1. Na/Rh(111) (single adatom): DFT-PBEsol distance to the closest Rh atom at the transition state for the easiest surface hop 2.88 Å, vertical distance above the clean surface's outermost atom at the saddle of the minimum-barrier hop 2.53 Å, net atomic charge from Bader analysis at the saddle of the easiest hop 0.83 e, magnitude of the adatom's Hirshfeld spin moment at the transition state of the lowest-barrier hop 0.00 Bohr magnetons
2. Ge(111) surface with each topmost Ge atom bonded to one H atom, etch step (*Ge)GeHF2 + H2O(g) → *GeH + GeHF2(OH)(g) (H2O breaking the last Ge-Ge back bond), 1.25 nm² slab model: HSE06-D3(BJ)//r2SCAN+rVV10 (remark: its k-points omit Γ, so the gap may be too wide) position of the slab's lowest empty electronic level after the step and loss of any gaseous product (vacuum level set to zero) -3.05 eV
3. polar orthorhombic (Pca21) HfO2 with Gd on 6.25% of the cation sites and compensating vacancies on 1.56% of the O sites, +3% biaxially strained (111) film, disorder represented by a single Hf30Gd2O63 SQS, concerted polarization flip via Pbcm as the oxygens pass between cations from one side of their plane to the other: DFT (r2SCAN) (remark: the same calculation in r2SCAN+rVV10 missed its lab check; real films switch at far lower fields) homogeneous-switching coercive field from the path's steepest slope, forward 20.5 MV/cm, E_c (intrinsic, max. path slope, backward) 19.2 MV/cm
4. the gas-phase protolysis Cu(dmap)2 + HCOOH → Cu(HCOO)(dmap) + Hdmap, Hdmap: 1-dimethylamino-2-propanol, dmap: 1-dimethylamino-2-propoxide: collision-limit rate theory on r2SCAN-D4//ωB97X-D3(BJ) (remark: the same calculation in ωB97M-V missed its lab check on rates; no saddle was found, and the real rate may be far lower) upper bound on log10(k_∞/cm³ molecule⁻¹ s⁻¹) at 100 °C -9.6, upper bound on log10(k_∞/cm³ molecule⁻¹ s⁻¹) at 200 °C -9.5, upper bound on log10(k_∞/cm³ molecule⁻¹ s⁻¹) at 300 °C -9.4, upper bound on log10(k_∞/cm³ molecule⁻¹ s⁻¹) at 400 °C -9.4
5. polar orthorhombic (Pca21) Hf0.5Zr0.5O2 with Mg on 3.12% of the cation sites and W on 3.12% of the cation sites, stress-free, one quasi-random Hf15Zr15MgWO64 cell, uniform polarization reversal with the polar and spacer layers swapping roles: DFT-PBEsol (remark: the same calculation in r2SCAN+rVV10 missed its lab check; another path to the same state is lower; real films switch at far lower fields) homogeneous-switching coercive field from the path's steepest slope, forward 12.6 MV/cm, E_c (intrinsic, max. path slope, backward) 13.0 MV/cm
6. a-InGaZnO4 obtained at a quenching rate of 3 K ps⁻¹, O atom (neighbours Zn at 1.85 Å (which has 3 O), In at 2.10 Å (4 O), Ga at 2.14 Å (5 O), In at 2.19 Å (6 O); 2.54 Å from the defect) at an O vacancy with one H 2.8 Å away (charge 0; as H on metal; the missing O was bonded to 1 Ga and 3 Zn; the metals nearest to the vacant site are Zn at 1.9 Å, In at 2.2 Å, Zn at 2.6 Å, Zn at 2.7 Å and Zn at 3.1 Å): LAK on r2SCAN geometries (remark: not checked against measurements; a learned potential made the glass; it may ionize in a larger cell; this form is never the stable one in HSE06) isotropic hyperfine interaction constant of the ¹⁷O nucleus -49.6 MHz, smallest-magnitude principal value of the ¹⁷O hyperfine tensor -41.0 MHz, principal value of A(¹⁷O) with the second-largest magnitude -41.4 MHz, ¹⁷O hyperfine tensor eigenvalue of greatest magnitude -66.3 MHz
7. decomposition of adsorbed Ru(CO)5 to adsorbed Ru(CO)4 and adsorbed CO on Ru(0001) with 10.1 preadsorbed H atoms per nm², lateral cell area: 1.59 nm²: harmonic transition-state theory on r2SCAN+rVV10//rev-vdW-DF2 (remark: the same calculation in rev-vdW-DF2 missed its lab check on clean surfaces' barriers; the search may have missed a lower arrangement of the layer; may be too fast, as any rise to the separated fragments isn't counted) log10 of the reactive sticking probability at 300 °C, assuming no blocking by the layer 0.0
8. V_O near the a-SiO2/β-Ga2O3(-201) interface, at a depth of 1.3 Å in amorphous SiO2 from interface 2, 2-fold coordinated by Si: hybrid DFT (HSE06) (remark: one site in one model) net spin magnetic moment in charge state +2 0.00 Bohr magnetons, closest Si–Si distance across the vacancy at charge +2 4.44 Å
9. isolated Si atom on suspended monolayer h-BN with one B monovacancy: r2SCAN+rVV10 (remark: r2SCAN+rVV10 missed the one such barrier measured) TS energy for crossing the sheet (free-atom reference) -9.61 eV, TS energy for passing through the layer relative to the pristine-layer adatom -8.86 eV
10. gaseous V(CH3NCH2)(N(CH3)2)3: PBE0-D3(BJ)//ωB97X-D3(BJ) (remark: a ground state's spin is unsure) ΔE_ST (singlet minus triplet) 7.2 kJ mol⁻¹
11. monoclinic HfO2 in P2_1/c, monoclinic, Sn(Hf)–O(i) center, charge +1, spin 1/2, about C1 symmetry, nucleus: O with 1 Sn at 2.03 Å, 2 Hf at 2.08 to 2.13 Å and 1 O at 2.32 Å, 2.32 Å from the atom with the most spin: r2SCAN on HSE06 geometries C_Q(¹⁷O) -3.87 MHz, spin density integrated over the atom's Voronoi cell 0.082 electrons
12. hafnon (HfSiO4), Cu(Hf) center, charge 0, spin 3/2, about Cs symmetry, nucleus: O with 1 Si at 1.64 Å, 1 Cu at 2.02 Å and 1 Hf at 2.27 Å, 2.02 Å from the atom with the most spin: r2SCAN on HSE06 geometries (remark: a lower, rearranged state exists; the ground state is unsure) C_Q(¹⁷O) 5.08 MHz, spin density integrated over the atom's Voronoi cell 0.135 electrons
13. (101)-oriented α-cristobalite SiO2 with 4.9 single surface silanol groups per square nanometer, etch step (*O)TiF3 + HF(g) + H2O(g) → *OH + H2O(g) + TiF4(g) (HF breaking the last Ti-O back bond, with H2O as the proton's relay; once the site has reacted with 2 HF; Ti in place of the reacting Si atom; the site also has a dative bond to *OH), 1.63 nm² slab model: HSE06-D3(BJ)//r2SCAN+rVV10 with a ωB97M-V cluster correction (remark: r2SCAN+rVV10 missed its lab check on barriers; a higher saddle may lie on the way; the saddle covers only a later part of the step) activation energy E_a with respect to the adsorbed reactant state 0.74 eV, E(TS) − E(separated reactants) -0.58 eV
14. a single Ti adatom at a B step (with a triangular microfacet) of Au(111): transition-state theory on RPBE with r2SCAN+rVV10's prefactor (remark: the same calculation in r2SCAN+rVV10 missed its lab check on barriers; the adatom is metastable, as it's lower once it enters or rearranges the surface; only a scale, as the barrier is under 3 kT) single-path rate of terrace migration by hopping at 250 °C 2.1e+11 s⁻¹, single-path rate of terrace migration by hopping at 400 °C 3.8e+11 s⁻¹
15. a single Co adatom at an A step (with a square microfacet) of Pt(111): transition-state theory on r2SCAN+rVV10 with PBEsol's prefactor (remark: this method missed its lab check on barriers; the slab's magnetism may be an artefact) step-edge diffusion hop rate per path along the lower side of the step at 25 °C 21 s⁻¹, step-edge diffusion hop rate per path along the lower side of the step at 100 °C 4200 s⁻¹, step-edge diffusion hop rate per path along the lower side of the step at 250 °C 1.8e+06 s⁻¹, step-edge diffusion hop rate per path along the lower side of the step at 400 °C 5.2e+07 s⁻¹
16. zinc-blende GaAs in F-43m, cubic, N(i) center, charge state 0, C_2v symmetry: HSE06 at r2SCAN's lattice defect bond length d_N-As from a single-k-point calculation in the 64-site supercell 1.787 Å
17. cubic Mo3Si in Pm-3n, cubic, vacancy-mediated Zr diffusion, on the Mo sublattice, in a pair with one Mo vacancy: optB86b-vdW on r2SCAN geometries (remark: the same calculation in r2SCAN missed its lab check) activation energy of diffusion at a fixed vacancy concentration 2.88 eV
18. bare Cu(100) surface, C atom (in C2H5; bonded to 3 H and C) of the adsorbed product of the step ZnEt2 → ZnEt* + Et*, adsorbed at a surface density of 0.99 × 10¹⁴ per cm²: PBEsol ΔSCF on r2SCAN+rVV10 geometries (remark: not checked against measurements; the product may have lower forms) C 1s core-level shift vs. C bonded to 3 H and C in gaseous DEZ (adsorbate-free surface work function added) -1.53 eV
19. C in Fd-3m, Mg on C's site next to S on C's site, charge +1, spin 1/2, about C3v symmetry, nucleus: S with 3 C at 1.75 Å and 1 Mg at 2.16 Å, part of the defect, 2.52 Å from the atom with the most spin: hybrid DFT (HSE06) (remark: the isotropic part lacks core polarization) isotropic ³³S hyperfine constant 281 MHz, uniaxial hyperfine constant (A∥ − a)/2 of sulfur-33 16.7 MHz
20. aqueous-phase ligand exchange equilibrium [Rh(H2O)6]³⁺ + NH3 ⇄ [Rh(NH3)(H2O)5]³⁺ + H2O: PBE0-D3(BJ)/SMD//B3LYP-D4 with 12 explicit outer waters (remark: the same calculation in ωB97M-V/SMD missed its lab check; the method's mean absolute error on like measurements is 3.3 log units) log10 of the association constant at 25 °C 12.9
21. elementary step Al(acac)(CH3)2* → Al(CH3)2* + acac* on Mo(321), acac: acetylacetonate: harmonic transition-state theory on rev-vdW-DF2 (remark: this method missed its lab check on barriers) log10 of the rate constant of the forward reaction in s⁻¹ at 200 °C 12.3, log10 of the rate constant of the forward reaction in s⁻¹ at 300 °C 12.4, log10 of the rate constant of the forward reaction in s⁻¹ at 400 °C 12.5, 300 °C reverse rate constant per site at unit coverages, log10(k/s⁻¹) 10.9
22. cubic HfC in Fm-3m, cubic, vacancy-mediated Co diffusion, Hf-substitutional, in a pair with V_Hf, rich limits at Δμ_i = 0 or zero vacancy formation energy, whichever is reached first, without other compounds: DFT (r2SCAN) (remark: this method missed its lab check; a lower path may be missing; diffusion in real samples may be far faster) Q with thermal equilibrium vacancies (Hf-rich limit) 10.91 eV, Q with thermal equilibrium vacancies (C-rich limit) 9.47 eV
23. 4H-SiC, W(Si) center, 4H polytype, quasi-cubic silicon site, q = +1, 1 unpaired spin, without phonon-carrier scattering, defect density 1e20 cm⁻³, orientation-averaged: r2SCAN + T-matrix and Boltzmann transport (remark: this method missed its lab check on dopants that give free carriers; the defect's scattering is probably a little low; leaves out scattering by the defect's spin or reorientation; rough, as its electronic state depends on the k-points) phonon thermal conductivity at 300 K with defect-induced force-constant changes but no mass difference 234 W/(m K)
24. gaseous SiH2Br, name: bromosilyl radical: binary-encounter-Bethe (BEB) theory on G0W0 levels//ωB97X-D3(BJ) (remark: not checked against measurements) total ionisation cross section σ_ion for 10 eV electrons 0.142 Å², total ionisation cross section σ_ion for 12 eV electrons 0.586 Å², total ionisation cross section σ_ion for 15 eV electrons 2.01 Å², total ionisation cross section σ_ion for 20 eV electrons 4.30 Å², total ionisation cross section σ_ion for 30 eV electrons 7.05 Å², total ionisation cross section σ_ion for 50 eV electrons 8.67 Å²